crystal; symmetry; method; result
Ag2PdCl5; Cmcm; r2SCAN+rVV10; "V_zz(Ag) 6.73 ×10²¹ V/m²; η_Q(Ag) 0.17"
Ag6Zn2Ga; C2/c; r²SCAN; "V_zz(Zn) 0.88 ×10²¹ V/m²; η_Q(Zn) 0.28; unsigned quadrupole coupling constant (QCC) of Zn 2.59 MHz; position of the highest-frequency peak in the zinc NQR spectrum 0.765 MHz; V_zz(Ga) -1.39 ×10²¹ V/m²; η_Q(Ga) 0.51"
Y₂Cu₃Ga intermetallic; Fmmm; r²SCAN; "V_zz(Ga) 6.46 ×10²¹ V/m²; η_Q(Ga) 0.17; unsigned quadrupole coupling constant (QCC) of Ga 26.7 MHz; position of the highest-frequency peak in the gallium NQR spectrum 13.4 MHz"
WMo₁₄Cr intermetallic; P4/mmm; r²SCAN; "V_zz(W) -0.86 ×10²¹ V/m²; η_Q(W) 0.00; V_zz(Cr) -0.26 ×10²¹ V/m²; η_Q(Cr) 0.00; unsigned quadrupole coupling constant (QCC) of Cr 0.932 MHz; position of the highest-frequency peak in the chromium NQR spectrum 0.466 MHz"
CrNiRh intermetallic; Imm2; r²SCAN; "V_zz(Cr) -1.53 ×10²¹ V/m²; η_Q(Cr) 0.52; unsigned quadrupole coupling constant (QCC) of Cr 5.56 MHz; position of the highest-frequency peak in the chromium NQR spectrum 2.90 MHz; V_zz(Ni) -0.85 ×10²¹ V/m²; η_Q(Ni) 0.47"
strontium scandium iridium oxide SrScIrO₆; P312; r²SCAN; "V_zz(Sr) -3.42 ×10²¹ V/m²; η_Q(Sr) 0.00; unsigned quadrupole coupling constant (QCC) of Sr 25.2 MHz; position of the highest-frequency peak in the strontium NQR spectrum 4.21 MHz; V_zz(Sc) 1.37 ×10²¹ V/m²; η_Q(Sc) 0.00"
Sc₄In₂CN; P3̄m1; r²SCAN; "V_zz(N) 0.08 ×10²¹ V/m²; η_Q(N) 0.00; unsigned quadrupole coupling constant (QCC) of N 0.041 MHz; position of the highest-frequency peak in the nitrogen NQR spectrum 0.031 MHz"
barium calcium tungsten oxide (Ba₂CaWO₆); R3̄; r²SCAN; "V_zz(Ba) 1.64 ×10²¹ V/m²; η_Q(Ba) 0.00; unsigned quadrupole coupling constant (QCC) of Ba 9.38 MHz; position of the highest-frequency peak in the barium NQR spectrum 4.69 MHz; V_zz(Ca) 0.31 ×10²¹ V/m²; η_Q(Ca) 0.00"
niobium nickel aluminum nitride Nb₃NiAl₂N; Fd3̄m; r²SCAN; "V_zz(Nb) -4.47 ×10²¹ V/m²; η_Q(Nb) 0.38; unsigned quadrupole coupling constant (QCC) of Nb 34.6 MHz; position of the highest-frequency peak in the niobium NQR spectrum 5.69 MHz; V_zz(Ni) 0.80 ×10²¹ V/m²; η_Q(Ni) 0.00"
lutetium rhodium boride LuRh₃B₂; P6/mmm; r²SCAN; "V_zz(Lu) 14.0 ×10²¹ V/m²; η_Q(Lu) 0.00; unsigned quadrupole coupling constant (QCC) of Lu 1179 MHz; position of the highest-frequency peak in the lutetium NQR spectrum 253 MHz; V_zz(Rh) 7.16 ×10²¹ V/m²; η_Q(Rh) 0.79"
LaYPdCu intermetallic; Amm2; r²SCAN; "V_zz(La) -5.10 ×10²¹ V/m²; η_Q(La) 0.62; unsigned quadrupole coupling constant (QCC) of La 25.4 MHz; position of the highest-frequency peak in the lanthanum NQR spectrum 5.22 MHz; V_zz(Y) 1.65 ×10²¹ V/m²; η_Q(Y) 0.46"
calcium cobalt carbide Ca₂CoC; I4̄2d; r²SCAN; "V_zz(Ca) -7.44 ×10²¹ V/m²; η_Q(Ca) 0.03; unsigned quadrupole coupling constant (QCC) of Ca 7.34 MHz; position of the highest-frequency peak in the calcium NQR spectrum 1.57 MHz; V_zz(Co) -8.62 ×10²¹ V/m²; η_Q(Co) 0.04"
Ti₆Mo₂Zn intermetallic; C2/m; r²SCAN; "V_zz(Mo) 4.43 ×10²¹ V/m²; η_Q(Mo) 0.95; unsigned quadrupole coupling constant (QCC) of Mo 2.35 MHz; position of the highest-frequency peak in the molybdenum NQR spectrum 0.628 MHz; V_zz(Zn) 1.15 ×10²¹ V/m²; η_Q(Zn) 0.81"
La8BiSb5; I-4; r2SCAN+rVV10; "V_zz(Bi) 12.8 ×10²¹ V/m²; η_Q(Bi) 0.00; unsigned quadrupole coupling constant (QCC) of Bi 131 MHz; position of the highest-frequency peak in the bismuth NQR spectrum 21.8 MHz"
Ba₈Pt₃Cu intermetallic; R3̄m; r2SCAN+rVV10; "V_zz(Cu) -0.76 ×10²¹ V/m²; η_Q(Cu) 0.00; unsigned quadrupole coupling constant (QCC) of Cu 4.03 MHz; position of the highest-frequency peak in the copper NQR spectrum 2.01 MHz"
Y3Mg3IrCuAg; P-6; r²SCAN; "V_zz(Y) 4.57 ×10²¹ V/m²; η_Q(Y) 0.57; V_zz(Mg) -0.66 ×10²¹ V/m²; η_Q(Mg) 0.36; unsigned quadrupole coupling constant (QCC) of Mg 3.16 MHz; position of the highest-frequency peak in the magnesium NQR spectrum 0.925 MHz"
C₉H₁₅NO₄; P1̄; r2SCAN+rVV10; "V_zz(N) -2.46 ×10²¹ V/m²; η_Q(N) 0.13; unsigned quadrupole coupling constant (QCC) of N 1.21 MHz; position of the highest-frequency peak in the nitrogen NQR spectrum 0.951 MHz"
Ce6CdSi2S14; P3; r²SCAN; "V_zz(Cd) 0.91 ×10²¹ V/m²; η_Q(Cd) 0.00"
copper magnesium gallium sulfide Cu₂MgGaS₄; I4̄2m; r²SCAN; "V_zz(Cu) 1.88 ×10²¹ V/m²; η_Q(Cu) 0.00; unsigned quadrupole coupling constant (QCC) of Cu 9.98 MHz; position of the highest-frequency peak in the copper NQR spectrum 4.99 MHz; V_zz(Mg) 0.36 ×10²¹ V/m²; η_Q(Mg) 0.00"
Sc₃Pd₂Zn₇ intermetallic; R3̄m; r²SCAN; "V_zz(Pd) -0.70 ×10²¹ V/m²; η_Q(Pd) 0.00; unsigned quadrupole coupling constant (QCC) of Pd 11.1 MHz; position of the highest-frequency peak in the palladium NQR spectrum 3.34 MHz"
Zr3GeAs2; Immm; r²SCAN; "V_zz(Ge) 1.06 ×10²¹ V/m²; η_Q(Ge) 0.12; unsigned quadrupole coupling constant (QCC) of Ge 5.02 MHz; position of the highest-frequency peak in the germanium NQR spectrum 0.836 MHz; V_zz(As) -0.70 ×10²¹ V/m²; η_Q(As) 0.08"
RbTeF₆; R3̄m; r²SCAN; "V_zz(Rb) 2.92 ×10²¹ V/m²; η_Q(Rb) 0.00; unsigned quadrupole coupling constant (QCC) of Rb 9.43 MHz; position of the highest-frequency peak in the rubidium NQR spectrum 4.71 MHz; V_zz(Te) -1.53 ×10²¹ V/m²; η_Q(Te) 0.00"
AgCuZrSe3; P21/m; r²SCAN; "V_zz(Ag) 8.31 ×10²¹ V/m²; η_Q(Ag) 0.03; V_zz(Cu) -0.79 ×10²¹ V/m²; η_Q(Cu) 0.54; unsigned quadrupole coupling constant (QCC) of Cu 4.22 MHz; position of the highest-frequency peak in the copper NQR spectrum 2.21 MHz"
Rb₂SiTeSe₂; C2/m; r2SCAN+rVV10; "V_zz(Si) -3.12 ×10²¹ V/m²; η_Q(Si) 0.65; V_zz(Te) 54.6 ×10²¹ V/m²; η_Q(Te) 0.04"